When an O atom (neighbours Ga at 1.86 Å (which has 4 O), Ga at 1.88 Å (5 O), In at 2.10 Å (5 O)) in a-In-Ga-O (cation ratio In:Ga = 1:2) (quenched, defect-free, sample ID 1, 1 eV broadening applied, energy calibrant: measured ZnO peak) is calculated with r²SCAN with a full core hole (remark: not checked against measurements; a learned potential made the glass), the O K-edge absorption cross section at the 1st of 4 peaks is 1.11 Mb, the σ_peak (O K-edge, 2nd of 4 peaks) is 0.84 Mb, the O K-edge XANES peak cross-section (peak 3 of 4) is 0.47 Mb and the cross section at the 4th of 4 maxima in the O K-edge XANES is 0.69 Mb.
We ran optB86b-vdW on r²SCAN geometries on W migration by the vacancy mechanism in ZrC (Fm-3m) (on Zr's site, paired with a vacancy of Zr) (remark: not checked against measurements) and found that its solute–vacancy binding enthalpy at 0 K (positive when the pair is bound) is 0.69 eV.
We ran PBEsol on HSE06 geometries on Ge_Hf in hafnon (HfO4Si) (charge +1, spin 1/2, about C1 symmetry, nucleus: O with 1 Si at 1.68 Å, 1 Ge at 1.93 Å and 1 Hf at 2.37 Å, 2.62 Å from the atom with the most spin) (remark: the sign means little, as η is near 1) and found that its ¹⁷O CQ is -5.94 MHz.
When the band of the wag of PH2 bonded to P (one mode per cell) at the reacting site after the step PH3(g) + H* → PH2* + H2(g) (at a surface P atom; with one H on each dimer) on H-covered (2×2)-In0.5Ga0.5P(001) (A_cell = 1.3 nm²) is calculated with r²SCAN+rVV10 (remark: not checked against measurements; the product may have lower forms), the IR intensity per cell from the dynamic dipole normal to the surface is 0.7 km/mol.
When a N_O-Sc_Hf pair in o-HfO2 (Pca21) (charge +3, spin 1/2, on the O site with 3 Hf at a mean 2.10 Å, about C1 symmetry, nucleus: Sc with 6 O at 1.96 to 2.27 Å and 1 N at 2.29 Å, part of the defect, 2.29 Å from the atom with the most spin) is calculated with HSE06 (remark: not checked against measurements; the electron may be partly the host's own), the CQ(⁴⁵Sc) is -32.8 MHz and the quadrupole asymmetry parameter is 0.46.
When an O atom (neighbours In at 2.04 Å (which has 4 O), In at 2.13 Å (5 O), In at 2.18 Å (6 O)) in amorphous In-Ga-Zn oxide (In:Ga:Zn = 2:1:3) (defect-free, quenched sample 3, 1 eV broadening, energy scale calibrated to ZnO's measured peak) is calculated with r²SCAN with a full core hole (remark: not checked against measurements; a learned potential made the glass), the O K-edge absorption cross section at the 1st of 3 peaks is 0.69 Mb, the σ_peak (O K-edge, 2nd of 3 peaks) is 0.74 Mb and the O K-edge XANES peak cross-section (peak 3 of 3) is 0.86 Mb.
We ran r²SCAN+rVV10 on the reaction Cl* + AlMe2* → AlMe2Cl (ligand's removal by a reducing agent's fragment; following AlMe2Cl → AlMe2* + Cl*; the grafted Al is bonded to three Rh of the surface) on bare Rh(111) surface (lateral cell area of 0.99 nm²) (remark: not checked against measurements; r2SCAN+rVV10's magnetism here may be an artefact) and found that its reaction barrier is 0.24 eV, its reverse activation energy from the adsorbed products is 0.12 eV and its overall energy barrier including desorption (largest rise from any state to a later one) is 2.58 eV.
When Hf_Zn in GaInO4Zn (R3m) (ordered host, 1×10²⁰ defects per cm³ in charge state +2, excluding free-carrier scattering) is calculated with PBEsol (partly with r²SCAN force constants) + T-matrix and Boltzmann transport (remark: the same calculation in r2SCAN missed its lab check on dopants that give free carriers; the defect's scattering is probably a little low; the real, disordered material conducts heat much less well), the ⟨τph-def⁻¹⟩ at 0.5 THz (IFC perturbation only) is 0.0093 ns⁻¹.
When a Ga atom (with a share of the trapped electrons; neighbours O at 1.90, 1.90 and 1.94 Å; H at 2.13 Å; nearest metal Ga at 2.41 Å; 1.68 Å from the defect) at an O vacancy holding one H (charge -1; as H on metal; the missing O was bonded to 3 Ga; nearest metals Ga at 1.7 Å, Ga at 1.7 Å, Ga at 2.0 Å, Ga at 3.3 Å and Ga at 3.3 Å) in amorphous Ga2O3 is calculated with r²SCAN (remark: such values missed their lab check; a learned potential made the glass; metals trap two of the electrons), the nuclear quadrupole coupling constant C_Q of ⁷¹Ga is -22.4 MHz and the η (EFG) is 0.56.
We ran CCSD(T)//ωB97X-D3(BJ) on gaseous TaCl4(NHMe) (name: tetrachloro(methylamido)tantalum) (remark: not checked against measurements) and found that its ionization energy without geometry relaxation is 10.18 eV, its adiabatic ionisation energy is 8.96 eV, its vertical electron affinity (VEA) is 1.87 eV, its EA (adiabatic) is 2.15 eV and its VDE of the anion is 2.40 eV.
We ran PBEsol on HSE06 geometries on a C_Si-N_C pair in 4H-CSi (P63mc) (4H polytype, charge 0, spin 1/2, on the hexagonal site of C and the quasi-cubic site of Si, about Cs symmetry, nucleus: Si with 4 C at 1.88 to 1.91 Å, 2.66 Å from the atom with the most spin) (remark: the isotropic part lacks core polarization) and found that its isotropic part of the ²⁹Si hyperfine tensor is -48.7 MHz and its b(²⁹Si) (A∥ = a + 2b) is -3.45 MHz.
When Rh_i in Nb (Im-3m) is calculated with r²SCAN (remark: not checked against measurements), the Rh defect formation energy (reference: elemental bulk Rh) is 1.85 eV.
We ran PBEsol on HSE06 geometries on interstitial H (charge -1; 1.3 Å into the amorphous SiO2 from the interface; nearest its centre are H at 0.0 Å, Si at 1.5 Å and H at 2.3 Å) in a stack of SiO2 on Si(110) (remark: atoms' shifts narrowly missed their lab check; one small model of the interface) and found that its initial-state contribution to the defect-induced O 1s binding-energy shift of an atom 3.0 Å from the defect's center is -0.12 eV, its initial-state contribution to the defect-induced Si 2p binding-energy shift of an atom 3.2 Å from the defect's center is -0.11 eV, its initial-state contribution to the defect-induced Si 2p binding-energy shift of an atom 3.5 Å from the defect's center is -0.12 eV, its defect-induced O 1s core-level binding energy shift (initial-state approximation, mean of 2 atoms at 3.7 Å from the defect centre) is -0.12 eV, its initial-state contribution to the defect-induced Si 2p binding-energy shift of an atom 3.7 Å from the defect's center is -0.28 eV and its initial-state contribution to the defect-induced O 1s binding-energy shift of an atom 3.8 Å from the defect's center is -0.17 eV.
We ran r²SCAN on an O atom (bonded to 1 Ga and 2 Zn; 3.22 Å from the defect) at an O vacancy (charge +2; the missing O was bonded to 1 Ga and 3 Zn; nearest metals Zn at 2.1 Å, Zn at 2.3 Å, Ga at 2.9 Å, Zn at 2.9 Å and Zn at 3.4 Å) in amorphous indium gallium zinc oxide with an atomic ratio of In:Ga:Zn = 1:1:2 (remark: such values missed their lab check; a learned potential made the glass) and found that its C_Q(¹⁷O) is 4.85 MHz and its η (EFG) is 0.20.
We ran r²SCAN on an In atom (with a share of the trapped electrons; neighbours O at 2.19, 2.22, 2.32 and 2.33 Å; nearest metal Ga at 2.78 Å; 2.63 Å from the defect) at interstitial H (charge -1; as a hydroxyl; nearest metals Ga at 2.4 Å, In at 2.6 Å, Ga at 2.7 Å, Ga at 2.9 Å and Ga at 2.9 Å) in amorphous In-Ga oxide (In:Ga = 1:5) (remark: a learned potential made the glass; metals trap two of the electrons, and in HSE06 such forms are almost never as stable as charge +1) and found that its s-electron gain inside the atomic sphere vs. the same atom with no defect is 0.20.
We ran r²SCAN on Si substituting for C close to the interface between SiO2 and 4H-SiC(11-20) (in 4H-SiC, 3.8 Å from interface 1, site coordinated by 4 Si) (remark: one site in one model; the same calculation in HSE06 missed its lab check) and found that its (+1/0) charge transition level above the VBM of 4H-SiC is 0.05 eV.
When a bilayer of MoSiGeN4 (N-Si-N-Mo-N-Ge-N from the bottom) on MoSiGeN4 (N-Ge-N-Mo-N-Si-N from the bottom) in AbBcBbA BaAcAaB stacking (sites lettered from the bottom, anions in capitals) is calculated with HSE06 on r²SCAN+rVV10 geometries (remark: not checked against measurements), the theoretical band-gap energy is 1.85 eV.
We ran r²SCAN with half a core hole on an O atom (of a hydroxyl; neighbours Ga at 1.89 Å (which has 4 O), In at 2.22 Å (6 O); H at 0.966 Å; 0.97 Å from the defect) at interstitial H (charge +1; as a hydroxyl; nearest metals Ga at 2.5 Å, In at 2.7 Å, In at 3.0 Å, In at 3.3 Å and Zn at 3.5 Å) in amorphous indium gallium zinc oxide with an atomic ratio of In:Ga:Zn = 2:1:1 (remark: such values missed their lab check; a learned potential made the glass) and found that its O K-edge onset energy relative to that of the same atom in the defect-free cell is 2.39 eV and its centre-of-gravity shift of the O K-edge absorption spectrum with respect to the same atom in the defect-free cell is 1.56 eV.
When the breaking of the Mo-O bond in a cluster model of MoO3, MoO2(OH)-OMoO2OH, on reaction with HBr in the aqueous phase (explicit solvation by 3 extra waters, 1 molar etchant in preassociated form, bond from metal to entering group formed first) is calculated with LC-ωPBE-D3(BJ)/SMD//B3LYP-D4 (remark: this method missed its lab check; the vibrations don't confirm a saddle; the metal has fewer neighbors than in many solids, so may react far more easily than its film; the metal may hold too few waters; ωB97M-V's barriers on metals are below measured ones; forms with a further bridge, which can be much lower, were left out), the log10(k_Eyring/s⁻¹) per bond at 25 °C with 1 mol/L pre-associated etchant is 4.6.
When the reaction BOC(CH3)(CHC(CH3)(O))* → acac* + B* on Ir(100) (acac: acetylacetonate) is calculated with rev-vdW-DF2 (remark: this method missed its lab check; the barrier may be too low, as DFT didn't follow the whole path), the energy barrier for the surface reaction from the adsorbed initial state is 1.23 eV.
We ran PBEsol on an isolated Zn adatom at the A-type step (square microfacet) of Pd(111) and found that its distance to the nearest Pd atom at the step's foot is 2.49 angstrom, its Bader charge at the step's foot is 0.43 e and its absolute Hirshfeld spin moment at the foot of the step is 0.00 Bohr magnetons.
When the gas-phase dissociative electron attachment e⁻ + SnH3(hmds) → SnH2(hmds) + H⁻ (hmds: bis(trimethylsilyl)amido) is calculated with ωB97M-V//ωB97X-D3(BJ) (remark: not checked against measurements), the reaction threshold energy from thermochemistry at 0 K is 2.36 eV.
We ran PBEsol on HSE06 geometries on a Ga_Si-Zr_Si pair in α-quartz O2Si (P3221) (charge 0, spin 1/2, about C1 symmetry, nucleus: O with 1 Si at 1.61 Å and 1 Ga at 1.80 Å, 2.46 Å from the atom with the most spin) (remark: HSE06, which gave the structure, may spread the hole too far) and found that its isotropic ¹⁷O HFCC is -18.5 MHz, its anisotropic ¹⁷O hyperfine coupling constant b (A∥ = a + 2b) is -40.2 MHz, its ¹⁷O CQ is -2.96 MHz and its net spin within the atom's Voronoi cell is 0.252 electrons.
When C on O's site next to Sr on Zr's site in monoclinic ZrO2 (P21/c) (charge -1, spin 1/2, on the O site with 3 Zr at a mean 2.09 Å, about C1 symmetry, nucleus: O with 3 Zr at 2.04 to 2.16 Å, 2.73 Å from the atom with the most spin) is calculated with PBEsol on HSE06 geometries, the isotropic ¹⁷O HFCC is -6.89 MHz, the anisotropic ¹⁷O hyperfine coupling constant b (A∥ = a + 2b) is -4.23 MHz and the net spin within the atom's Voronoi cell is 0.036 electrons.